DFT results

paraelectric SbSI by optB86b-vdW → density 5.22 g/cm³, energy above competing phases -34 meV/atom [expt.: density = 5.33 g/cm³ (308 K, X-ray)]